Calculated properties

According to r2SCAN, SrMoON2 (space group Pmc2_1) has an effective mass of holes in the a direction of 1.2 m_0, a hole effective mass along the c axis of 1.3 m_0 and a hole mass along the b-axis of 1.3 m_0.

According to r2SCAN, LaSi3N5 (space group P2_12_12_1) has a hole mass along the b-axis of 2.1 m_0, a hole effective mass along the c axis of 2.1 m_0 and an effective mass of holes in the a direction of 10 m_0.

According to r2SCAN, SrHf(AsO4)2 (space group C2/m) has a hole mass along the b-axis of 2.0 m_0 and a mh at 21° to [001] of 9.6 m_0.

At the r2SCAN+rVV10 level, Li2CaThCl8 (space group P-1) shows a mh* (16° from b) of 3.5 m_0 and a m* of holes at 17° from the normal to (100) of 11 m_0.

At the r2SCAN+rVV10 level, strontium hafnium telluride (SrHfTe3) (space group C2/m) shows a hole mass along the b-axis of 0.26 m_0, an effective mass of holes in the a direction of 0.39 m_0 and a hole effective mass perpendicular to the ab plane of 1.8 m_0.

At the r2SCAN+U level, magnesium iron chromium oxide (MgFe2Cr3O8) (space group Cm) shows an effective mass of holes in the a direction of 20 m_0 and a hole mass along the b-axis of 49 m_0.

According to r2SCAN+rVV10, lead tin telluride (PbSnTe2) (space group R-3m) has a valence-band hole effective mass within the ab plane of 0.086 m_0 and a hole effective mass along the c axis of 0.076 m_0. Experiment gives Pb0.50Sn0.50Te (alloy) a hole mass of 0.385 m_e (4.5e+20 carriers per cm³, 77 K, electric susceptibility mass, p-type, infrared reflectivity). Experiment gives Pb0.50Sn0.50Te (alloy, NaCl type, Fm-3m) a hole mass of 0.385 m_e (4.5e+20 carriers per cm³, 77 K, susceptibility mass, p-type, Drude fit, infrared reflectivity).

At the r2SCAN+rVV10 level, potassium lanthanum scandium sulfide (K3La2ScS6) (space group C2/m) shows an effective mass of holes in the a direction of 1.0 m_0, a hole mass along the b-axis of 1.0 m_0 and a hole effective mass perpendicular to the ab plane of 4.2 m_0.

According to r2SCAN, Ag3(NO3)2(N3) (space group Cmc21) has a hole effective mass along the c axis of 1.1 m_0, a hole mass along the b-axis of 6.4 m_0 and an effective mass of holes in the a direction of 20 m_0.

According to r2SCAN+rVV10, BaSiP2 (space group C2/c) has a hole mass along the b-axis of 1.5 m_0, a mh at 4° to [100] of 1.6 m_0 and a hole effective mass at 4 degrees from the direction perpendicular to the ab plane of 6.7 m_0.

According to r2SCAN+U+rVV10, francium iron chloride (FrFe2Cl6) (space group C2) has a hole effective mass along the c axis of 6.9 m_0.

At the r2SCAN+rVV10 level, calcium lead selenide (CaPbSe2) (space group P4/mmm) shows a valence-band hole effective mass within the ab plane of 0.14 m_0 and a hole effective mass along the c axis of 0.17 m_0.

At the r2SCAN+rVV10 level, C3H6MnN4O4 (space group Pca2_1) shows a hole mass along the b-axis of 48 m_0.

According to r2SCAN, CaPu(BO3)2 (space group R-3) has a valence-band hole effective mass within the ab plane of 6.6 m_0.

At the r2SCAN level, Ba3CeNp2O9 (space group P-3m1) shows a valence-band hole effective mass within the ab plane of 8.5 m_0 and a hole effective mass along the c axis of 13 m_0.

At the r2SCAN+rVV10 level, Sb2Te2S (space group R-3m) shows a valence-band hole effective mass within the ab plane of 0.17 m_0 and a hole effective mass along the c axis of 0.13 m_0.

According to r2SCAN, gadolinium scandium oxide (Gd3ScO6) (space group R-3) has a valence-band hole effective mass within the ab plane of 6.6 m_0 and a hole effective mass along the c axis of 7.0 m_0.

According to r2SCAN+rVV10, ordered Ba0.5Sr0.5As (space group P-62m) has a valence-band hole effective mass within the ab plane of 1.4 m_0 and a hole effective mass along the c axis of 0.51 m_0.

At the r2SCAN+rVV10 level, LaPS4 (space group P2_1/m) shows a hole effective mass at 17° from [10−1] of 0.95 m_0, a hole effective mass at 18° from [101] of 1.5 m_0 and a hole mass along the b-axis of 3.1 m_0.

At the r2SCAN level, Li10N3I (space group P-6m2) shows a valence-band hole effective mass within the ab plane of 1.6 m_0 and a hole effective mass along the c axis of 3.0 m_0.

At the r2SCAN+U level, Ba2La2NiTe2O12 (space group R-3) shows a valence-band hole effective mass within the ab plane of 3.9 m_0 and a hole effective mass along the c axis of 22 m_0.

At the r2SCAN+rVV10 level, C13H18N4O2 (space group P-1) shows an effective mass of holes in the a direction of 1.3 m_0.

At the r2SCAN+rVV10 level, C16H14N2O2S (space group P-1) shows a mh at 9° to [100] of 7.4 m_0 and a mh* (20° from b*) of 13 m_0.

According to r2SCAN, barium lanthanum vanadium oxide (Ba3LaV3O12) (space group Cm) has a hole mass along the b-axis of 12 m_0 and a hole effective mass at 30° from [101] of 22 m_0.